Calculated properties

Compound  Symmetry  Case  Method  Result
PdNiGeSi  P21, no. 4  (001) surface plane, 11.1 Å film  r²SCAN+rVV10  E_vac − EF 4.61 eV
Sn3PbSe4  Pm-3m, no. 221  Pb_Se^0 center (next to 6 Sn), 32-atom cell  DFT-PBEsol  calculated energy separation between the highest filled and lowest empty states 0.000 eV
ordered Sn0.25Si0.75  P3m1, no. 156  Sb_Sn center, 1 in 9  DFT-r2SCAN  energy of substitution 0.51 eV
Cs2Ca2Br5Cl  I4/mmm  -  PET-OMat-S+D3(BJ) (machine-learned potential)  θD from the mean sound velocity 187.4 K